Relaxed structures from a DFT study of Sn on Ge's site next to interstitial H in SiGe (F-43m); an ordered alloy

They can include metastable forms, forms that only their symmetry keeps from distorting, and reference structures, such as a clean host or a free molecule. Many lattices were held, and may come from another functional. Learned potentials proposed many of the starting structures, and made any amorphous part.

A supercell with the defect (107 Ge, 1 H, 108 Si and 1 Sn atoms, net moment 1 μB), relaxed in HSE06:
217
Lattice="-0.0001 0 -16.6403 16.6402 0 0.0001 0 -16.6402 0" pbc="T T T"
Ge 13.889 -8.336 -16.625
Ge 0.015 -5.569 -16.625
H 0.145 -8.466 -16.493
Si 1.048 -9.368 -15.593
Si 1.385 -15.258 -15.255
Si 6.936 -15.257 -15.261
Si 12.469 -15.263 -15.256
Si 4.204 -12.524 -15.348
Si 9.708 -12.482 -15.255
Si 6.938 -9.706 -15.255
Si 12.478 -9.708 -15.253
Si 9.71 -6.931 -15.254
Si 1.387 -4.158 -15.253
Si 6.942 -4.149 -15.256
Si 12.464 -4.144 -15.253
Si 4.161 -1.388 -15.256
Si 9.702 -1.382 -15.257
Si 15.252 -1.39 -15.254
Si 15.231 -12.515 -15.242
Si 4.195 -6.911 -15.242
Si 15.238 -6.918 -15.224
Ge 8.318 -16.638 -13.869
Ge 5.548 -13.868 -13.879
Ge 11.091 -13.868 -13.867
Ge 16.606 -13.91 -13.859
Ge 8.324 -11.091 -13.87
Ge 13.864 -11.095 -13.865
Sn 2.694 -11.015 -13.946
Ge 5.59 -8.286 -13.859
Ge 11.095 -8.318 -13.865
Ge 2.775 -5.544 -13.865
Ge 8.336 -5.529 -13.87
Ge 13.843 -5.523 -13.866
Ge 5.548 -2.772 -13.867
Ge 11.08 -2.76 -13.867
Ge 16.638 -2.775 -13.865
Ge 2.771 -0.004 -13.87
Ge 13.849 -0.016 -13.87
Ge 16.593 -8.272 -13.77
Si 9.701 -15.251 -12.482
Si 15.229 -15.283 -12.472
Si 4.149 -15.244 -12.491
Si 6.924 -12.469 -12.491
Si 12.478 -12.482 -12.478
Si 9.708 -9.705 -12.479
Si 6.962 -6.909 -12.473
Si 12.474 -6.924 -12.478
Si 4.162 -4.158 -12.478
Si 15.244 -4.154 -12.478
Si 9.71 -4.148 -12.478
Si 1.385 -1.388 -12.479
Si 6.93 -1.381 -12.482
Si 12.468 -1.39 -12.478
Si 1.292 -12.524 -12.436
Si 15.231 -9.718 -12.445
Si 4.203 -9.613 -12.437
Si 1.398 -6.911 -12.445
Ge 5.54 -16.629 -11.1
Ge 11.087 -16.638 -11.093
Ge 2.762 -13.869 -11.092
Ge 8.309 -13.86 -11.1
Ge 13.86 -13.871 -11.089
Ge 5.548 -11.082 -11.092
Ge 11.092 -11.094 -11.092
Ge 16.606 -11.101 -11.05
Ge 2.781 -8.286 -11.05
Ge 8.329 -8.316 -11.088
Ge 13.848 -8.313 -11.079
Ge 5.552 -5.54 -11.089
Ge 11.09 -5.543 -11.09
Ge 16.633 -5.527 -11.079
Ge 2.773 -2.772 -11.092
Ge 8.318 -2.767 -11.093
Ge 13.863 -2.77 -11.09
Ge 16.636 -0.009 -11.088
Si 1.38 -15.257 -9.704
Si 12.473 -15.255 -9.705
Si 6.929 -15.249 -9.712
Si 4.149 -12.469 -9.716
Si 9.701 -12.479 -9.71
Si 15.229 -12.488 -9.678
Si 1.385 -9.705 -9.702
Si 6.936 -9.7 -9.704
Si 12.469 -9.705 -9.698
Si 4.168 -6.909 -9.678
Si 9.709 -6.929 -9.701
Si 15.251 -6.931 -9.703
Si 6.935 -4.153 -9.705
Si 12.479 -4.159 -9.705
Si 1.385 -4.149 -9.698
Si 4.159 -1.381 -9.71
Si 9.704 -1.384 -9.707
Si 15.25 -1.389 -9.701
Ge 8.317 -16.637 -8.323
Ge 5.54 -13.86 -8.331
Ge 11.087 -13.867 -8.322
Ge 16.635 -13.873 -8.311
Ge 2.771 -11.091 -8.316
Ge 8.318 -11.092 -8.322
Ge 13.849 -11.091 -8.304
Ge 5.552 -8.315 -8.311
Ge 11.092 -8.316 -8.312
Ge 16.638 -8.318 -8.317
Ge 2.77 -5.529 -8.304
Ge 8.321 -5.543 -8.319
Ge 13.865 -5.545 -8.318
Ge 5.547 -2.767 -8.322
Ge 11.092 -2.772 -8.319
Ge 16.636 -2.772 -8.312
Ge 2.772 0.002 -8.322
Ge 13.863 -0.001 -8.319
Si 4.159 -15.25 -6.939
Si 9.704 -15.254 -6.936
Si 15.249 -15.26 -6.931
Si 1.385 -12.482 -6.932
Si 6.93 -12.479 -6.939
Si 12.468 -12.482 -6.93
Si 4.161 -9.705 -6.932
Si 9.702 -9.703 -6.939
Si 15.252 -9.706 -6.93
Si 1.386 -6.931 -6.93
Si 6.939 -6.929 -6.931
Si 12.483 -6.932 -6.929
Si 9.708 -4.159 -6.932
Si 15.252 -4.163 -6.929
Si 4.162 -4.148 -6.93
Si 1.383 -1.382 -6.939
Si 6.934 -1.384 -6.936
Si 12.479 -1.388 -6.932
Ge 5.547 -16.638 -5.554
Ge 8.318 -13.867 -5.554
Ge 13.863 -13.87 -5.55
Ge 11.08 -11.093 -5.561
Ge 5.55 -5.543 -5.551
Ge 2.773 -2.76 -5.561
Ge 2.774 -13.868 -5.549
Ge 5.548 -11.094 -5.549
Ge 16.638 -11.096 -5.546
Ge 2.775 -8.318 -5.546
Ge 8.329 -8.316 -5.548
Ge 13.87 -8.319 -5.539
Ge -0.001 -5.55 -5.539
Ge 11.097 -5.546 -5.544
Ge 8.322 -2.772 -5.548
Ge 13.866 -2.776 -5.544
Ge 11.092 -0.002 -5.548
Ge 16.636 -0.009 -5.548
Si 1.385 -15.263 -4.171
Si 6.935 -15.255 -4.167
Si 12.479 -15.255 -4.162
Si 4.162 -12.482 -4.162
Si 9.71 -12.482 -4.172
Si 15.244 -12.482 -4.167
Si 1.388 -9.708 -4.163
Si 6.942 -9.705 -4.171
Si 12.464 -9.707 -4.176
Si 4.162 -6.924 -4.167
Si 9.712 -6.932 -4.157
Si 6.935 -4.158 -4.162
Si 12.486 -4.166 -4.155
Si 1.387 -4.144 -4.176
Si 4.162 -1.39 -4.172
Si 9.708 -1.388 -4.161
Si 15.252 -1.392 -4.157
Si 15.264 -6.944 -4.146
Ge 5.551 -13.872 -2.78
Ge 11.09 -13.871 -2.778
Ge 16.633 -13.881 -2.793
Ge 2.775 -11.095 -2.776
Ge 8.336 -11.091 -2.791
Ge 13.843 -11.094 -2.797
Ge 0.015 -8.336 -2.752
Ge 5.561 -8.313 -2.793
Ge 11.101 -8.319 -2.77
Ge 13.877 -5.557 -2.763
Ge 2.774 -5.523 -2.797
Ge 8.323 -5.545 -2.775
Ge -0.001 -2.781 -2.77
Ge 5.55 -2.77 -2.778
Ge 11.097 -2.776 -2.774
Ge 2.77 -0.016 -2.791
Ge 8.321 -0.001 -2.777
Ge 13.865 -0.003 -2.775
Si 4.168 -15.282 -1.411
Si 9.709 -15.26 -1.391
Si 15.251 -15.257 -1.389
Si 1.398 -12.515 -1.409
Si 6.962 -12.488 -1.411
Si 12.474 -12.482 -1.396
Si 4.195 -9.718 -1.409
Si 9.71 -9.706 -1.389
Si 15.238 -9.736 -1.403
Si 1.416 -6.918 -1.403
Si 6.937 -6.931 -1.389
Si 12.495 -6.944 -1.376
Si 4.162 -4.153 -1.396
Si 9.712 -4.163 -1.388
Si 15.264 -4.174 -1.376
Si 1.386 -1.39 -1.389
Si 6.94 -1.389 -1.391
Si 12.483 -1.392 -1.388
Ge 2.781 -13.91 -0.034
Ge 8.33 -13.873 -0.005
Ge 13.848 -13.881 -0.007
Ge 16.593 -11.19 -0.048
Ge 5.59 -11.101 -0.034
Ge 11.095 -11.096 -0.002
Ge 2.87 -8.272 -0.048
Ge 8.323 -8.318 -0.002
Ge 11.101 -5.55 -0.001
Ge 5.561 -5.527 -0.007
Ge 2.775 -2.775 -0.002
Ge 8.329 -2.772 -0.005
Ge 13.87 -2.781 -0.001
Ge 5.552 -0.009 -0.005
Ge 11.092 -0.009 -0.005
Ge 16.639 -0.003 -0.002
